formula, space group, theory, formation enthalpy [eV per atom]
PdPtAs4, P-1, r²SCAN, -0.39
ZrTi2N3, Immm, rev-vdW-DF2, -1.94